formula; symmetry; system; functional; mean distance from Ge to its 5 nearest neighbours [Å]
Ba2Ga6SiGe; Aem2, no. 39; (2,2) superlattice; DFT-r2SCAN; 2.666